[DFT (r2SCAN)] amorphous In-Ga-Zn oxide (In:Ga:Zn = 1:3:6), In atom (bonded to 6 O at 2.08 to 2.31 Å), defect-free, quenched sample 2 (remark: such values missed their lab check, which had only other elements; a learned potential made the glass): quadrupole coupling constant C_Q of ¹¹⁵In = 169 MHz, quadrupole asymmetry parameter η = 0.89
[hybrid DFT (HSE06)] interstitial oxygen in amorphous indium zinc oxide (In:Zn = 1:3), at a site where it rests at charge 0 as a peroxide ion, with O bonded to Zn at 1.98 Å, In at 2.18 Å, and O bonded to Zn at 1.94 Å, Zn at 2.08 Å, In at 2.27 Å, Fermi level at the conduction band minimum, against ½O2 (remark: a learned potential made the glass; not checked against measurements, and a related check on crystals missed; one site in one model; includes a lasting rearrangement of the glass): ΔE_f (charge 0) = 0.89 eV
[transition-state theory on r2SCAN+rVV10 with RPBE's prefactor] lone Pt ad-atom on Co(0001) (remark: this method missed its lab check on barriers; only a scale, as the barrier is under 3 kT): hopping rate per path in the easiest direction at 100 °C = 9.7e+10 s⁻¹, hopping rate per path in the easiest direction at 250 °C = 2.2e+11 s⁻¹, hopping rate per path in the easiest direction at 400 °C = 3.4e+11 s⁻¹
[a collision-limit estimate on r2SCAN-D4//PBE0-D3(BJ)] gas-phase reaction AlF3(AsH3) → AlF3 + AsH3 (remark: not checked against measurements): upper bound on log10(k∞/s⁻¹) at 200 °C = 9.1, upper bound on log10(k∞/s⁻¹) at 300 °C = 10.4, upper bound on log10(k∞/s⁻¹) at 400 °C = 11.3
[PBEsol ΔSCF on HSE06 geometries] nitrided SiO₂ layer on the basal faces of 4H-SiC, Si atom (bonded to 4 O at 1.62 to 1.63 Å; 5.5 Å into the amorphous SiO2 from the interface at the C face (000-1) of 4H-SiC) in a stack (remark: atoms' shifts narrowly missed their lab check; one small model of the interface; the frozen core made Si's shifts 12% too large in test molecules; includes this model's interface dipole): Si 2p chemical shift from the average binding energy in the bulk-like region of the 4H-SiC = 2.56 eV, initial-state shift of the silicon 2p binding energy from its mean value inside the 4H-SiC = 0.98 eV, Si 2p binding-energy shift due to final-state effects (reference: average line inside the 4H-SiC) = 1.58 eV
[r2SCAN+rVV10] a-Si₃N₄ with an areal density of 4.3 per nm² for NH₂ and 4.3 per nm² for NH, reaction N-H* + Ti(NMe2)4 → N-Ti(NMe2)3* + HNMe2 (Ti(NMe2)4 = tetrakis(dimethylamido)titanium) at a full inhibitor layer of acetic acid (bound by AcOH + NH2* → C2H3O2* + NH3; 4.3 per nm²), less one molecule per cell,, cell footprint 1.16 nm² (remark: not checked against measurements; its edge-sharing tetrahedra may be unusually reactive; one patch of a glass that a learned potential made; the slab has a lower form): E(adsorbed products) − E(separated reactants) = -0.42 eV, reaction energy between isolated reactants and isolated products = -0.72 eV
[B3LYP-D4/C-PCM with no outer waters] aqueous [Sc(C₃H₂O₄)(H₂O)₄]⁺ ion, octahedral, singlet, ligand bound by 2 carboxyl O; ligand, in any protonation state: malonate: O–H bond length for the most positively charged H = 0.971 Å, E_ZPE = 394.5 kJ mol⁻¹, scandium coordination number (CN) = 6
[B2GP-PLYP-D3(BJ)//ωB97X-D3(BJ)] gas-phase dissociative electron attachment e⁻ + WO2(OiPr)2 → WO(OiPr)2⁻ + O (remark: not checked against measurements): E_th (thermochemical, 0 K) = 6.76 eV
[PBEsol ΔSCF on r2SCAN geometries] C in Fd3̄m, defect pair of substitutional Sn and a H interstitial defect (Sn(C)–Hᵢ), charge +1, atom: C with 1 H at 1.03 Å, 3 C at 1.55 Å and 1 Sn at 1.95 Å, 1.0 Å from the defect (remark: such values missed their lab check; it made C-H's shift too negative): E_B(C 1s) − E_B(C 1s, perfect crystal) = 0.60 eV
[r2SCAN + transition-state theory] (2H)_O in low-density a-InGaZnO₄ (density 4.75 g/cm³), averaged over sites (remark: a learned potential made the glass; not checked against measurements): lg(k/s⁻¹) for the lowest-barrier H jump from metal to metal at 100 °C in charge state 0 = 4.5, lg(k/s⁻¹) for the lowest-barrier H jump from metal to metal at 250 °C in charge state 0 = 6.9, lg(k/s⁻¹) for the lowest-barrier H jump from metal to metal at 400 °C in charge state 0 = 8.3
[HSE06 on r2SCAN geometries] amorphous In-Ga-Zn oxide (In:Ga:Zn = 2:1:1), O atom (bonded to 2 In, 1 Ga and 1 Zn; 3.32 Å from the defect) at an O vacancy holding one H (charge +1; as H on metal; the missing O was bonded to 1 In and 2 Ga; nearest metals Ga at 1.8 Å, In at 2.0 Å, Ga at 2.7 Å, Zn at 3.2 Å and In at 3.3 Å) (remark: such values missed their lab check; a learned potential made the glass): ¹⁷O NMR quadrupolar coupling parameter C_Q = -2.75 MHz
[scalar-relativistic r2SCAN] two-atom system of uncharged Tc and Au in free space, lowest of the calculated electronic states: energy of the second-lowest electron configuration found relative to the lowest at r = 1.5 Å = 0.17 eV, energy of the second-lowest electron configuration found relative to the lowest at r = 1.6 Å = 0.82 eV, energy of the second-lowest electron configuration found relative to the lowest at r = 1.8 Å = 0.29 eV, energy of the second-lowest electron configuration found relative to the lowest at r = 2 Å = 0.36 eV, energy of the second-lowest electron configuration found relative to the lowest at r = 2.2 Å = 0.49 eV
[hybrid DFT (HSE06)] YAl₃N₄ (yttrium aluminum nitride) in Cm, Zn at the Y position (ZnY), ordered phase of the alloy (remark: a charge may not be stable; not checked against measurements): ZPL energy for electron capture by the 0 charge state = 2.59 eV, Franck-Condon shift d_FC for capture of an electron by a center of charge 0 = 0.77 eV, average phonon energy for electron capture in charge state 0 = 68 meV, lower limit on the Huang–Rhys factor for electron capture by a center of charge 0 = 11.3, configuration-coordinate crossing-point barrier for electron capture by the 0 charge state = 1.08 eV, emission peak energy for radiative electron capture in charge state 0 = 1.82 eV
[PBEsol on rescaled r2SCAN geometries] ZrN (zirconium nitride) in Fm3̄m, unsupported (111) film with a thickness of 1.72 nm, made, 13-atomic-layer slab, Zr termination on both surfaces, 300 K, current ∥ [101̄] (remark: not checked against measurements; functionals differ widely on its moments; another spin state competes): width-normalised Sharvin conductance G_Sh/W = 17.6 G₀/nm, Sharvin conductance per unit area = 0.797 ×10¹⁵ S/m², ballistic conductance per unit area normalised by its bulk value = 0.696, conductivity relative to bulk at the same constant relaxation time = 0.306, majority-spin ballistic conductance fraction G_maj/(G_maj + G_min) = 50 %
[ωB97X-D3(BJ)] RhCl₃···CH₃ pre-reaction complex for gas-phase abstraction leading to RhCl₂ + CH₃Cl, 2S+1 = 2: d(Rh–Cl) for the bond broken by the reaction = 2.21 Å, Mayer bond order of the reaction's scissile Rh–Cl bond = 1.00, C–Cl separation for the bond created by the reaction = 3.13 Å, Mayer bond order of the new C–Cl bond made by the reaction = 0.00
[r2SCAN+rVV10] α-cristobalite SiO₂(101) with 4.9 Q³ silanols/nm², N atom (in C4H12NSi; bonded to 2 C and Si; accepting an H bond from O) of the adsorbed product of the step O-H* + SiMe2(NMe2)2 → O-SiMe2(NMe2)* + HNMe2, adsorbed at an areal density of 0.61/nm² (remark: the product may have lower forms): length of the N–C bond = 1.47 Å, length of the N–Si bond = 1.76 Å, hydrogen-bond distance to the H of the donor O–H group = 1.59 Å, height relative to the topmost heavy atom of the surface before adsorption = 1.7 Å
[optB88-vdW//r2SCAN+rVV10] clean W(110), reaction HfCp(NMe2)3 → C11H22HfN3* + H* (by C-H scission; HfCp(NMe2)3 = (cyclopentadienyl)tris(dimethylamido)hafnium) at a full inhibitor layer of 2,2,6,6-tetramethyl-3,5-heptanedione (enol) (bound by Hthd → C11H19O2* + ½ H2; 1.3 per nm²), cell footprint 1.48 nm² (remark: not checked against measurements; a product has no bond to the surface, and might desorb): E(adsorbed products) − E(separated reactants) = -0.15 eV
[r2SCAN+rVV10] atomic H adsorbed on fluorinated anatase TiO2(101), with 5.2 terminal F and 5.2 bridging F per nm², areal density of adsorbates: 0.86 nm⁻² (remark: a self-trapped state could be lower; the gap nearly closes, so it's sensitive to the cell and method): net charge of the adsorbed species by Bader partitioning = 0.64 e, ΔE_vac on adsorption = -0.31 eV, absolute value of the Hirshfeld magnetic moment on the adsorbate = 0.00 μB
[HSE06-D3//r2SCAN+rVV10] AlMe2Cl adsorbed on hydroxylated α-Al2O3(1-102), with 4.1 terminal OH and 4.1 bridging OH per nm², 0.82 intact molecules per nm² (remark: not checked against measurements; counts from the monomer, though the vapour can be largely dimers): ΔE_ads (negative means binding) = -2.53 eV
[RPBE on rescaled rev-vdW-DF2 geometries] As in place of one Al atom in the top plane of the Al/Rh-terminated RhAl(110) surface (remark: the same calculation in rev-vdW-DF2 missed its lab check on pure metals): ΔE_sub (As from AsH₃(g) − 3/2 H₂(g), Al to Al(s)) = 0.09 eV, impurity segregation energy, E(this site) − E(same site type 4.3 Å deep) = -2.13 eV
[HSE06 + Boltzmann transport with a constant mean free path] NaAg₂ intermetallic in Fd3̄m, DFT-r2SCAN optimised crystal structure (remark: the same calculation in r2SCAN missed its lab check): low-field ordinary Hall constant at 295 K (positive if hole-like) = -1.76 ×10⁻¹⁰ m³/C
[scalar-relativistic r2SCAN] two-atom system of uncharged As and La in free space, lowest electronic state found, interaction energy divided by the bare nuclear Coulomb repulsion (remark: not checked against measurements; r2SCAN's free La atom has a configuration that isn't the lowest in CCSD(T)): Coulomb screening factor for atoms 1.1 Å apart = 0.00580, Coulomb screening factor for atoms 1.2 Å apart = 0.00428, Coulomb screening factor for atoms 1.3 Å apart = 0.00312, Coulomb screening factor for atoms 1.4 Å apart = 0.00223, Coulomb screening factor for atoms 1.5 Å apart = 0.00156, Coulomb screening factor for atoms 1.6 Å apart = 0.00105
[r2SCAN-D4//ωB97X-D3(BJ)] gaseous ZnMeEt, name: ethyl(methyl)zinc (remark: not checked against measurements): adiabatic ionisation potential (AIP) = 8.20 eV
[PBE0-D3(BJ)//ωB97X-D3(BJ)] gas-phase dissociative ionization e⁻ + Te(tBu)2 → Te(tBu)⁺ + tBu + 2 e⁻ (remark: not checked against measurements): E_th (thermochemical, 0 K) = 9.70 eV